Simulation summary

Sr2ZrTiO6 (I4/m) was studied in AM05 (remark: doubtful: the cell and its end members may not have kept one structure), where its SrTiO3–SrZrO3 mixing energy (I4/mcm endmembers as reference) equals 9.970 meV atom⁻¹.